F on O's site in a stack of amorphous HfO2 between TiN(001) electrodes, 2.0 Å from the outermost atomic plane of the electrode at interface 1, coordinated by 2 Hf and 1 Ti, 8.6×10¹³ cm⁻² by LAK (remark: one site in one model; not checked against measurements) => formation energy at the electrode's Fermi level (against F2 molecules and O2 molecules) 0.59 eV